First-principles data

Compound  Symmetry  System  Method  Remark  Mean electron mass [m_e]  expt.
SiC  P3m1  +0.75% shear, axes [11-20] and [0001]  PBEsol  doubtful  0.35  unstrained SiC (α, wurtzite, P63mc): electron mass = 0.6 m_e